Computed values

Formula, Symmetry, Theory, Remark, E_form [eV atom⁻¹]
PbScBa6O2, Fm-3m, vdW-DF, -, -1.2
As2PS6, P-31m, rev-vdW-DF2, -, -0.1
Zn4CuAu2, R-3m, BLYP, doubtful: it includes the strain energy of another functional's geometry, -0.1
UNCl, P4/nmm, DFT (PBEsol), -, -1.6